Calculated properties

formula, case, method, remark, result
interstitial O in non-crystalline In2O3, "E_F at the CBM, referenced to ½O2", HSE06 hybrid DFT, "a learned potential made the glass; not checked against measurements, and a related check on crystals missed", formation energy spread (1σ) over sites at charge -2 0.32 eV
dissociation of adsorbed Si3H8 into SiH3SiHSiH3* and H* on the Ru/Si-terminated (110) surface of CsCl-type RuSi at a Cl precoverage of 7.2 nm⁻², cell cross-section 0.97 nm^2, optB88-vdW//rev-vdW-DF2, "the same calculation in rev-vdW-DF2 missed its lab check on clean surfaces' barriers; the barrier may be too high, as the path starts above the reactants' lowest state; the surface itself rearranges; any barrier to entering the layer is left out", transition-state energy relative to the gas-phase reactant -1.21 eV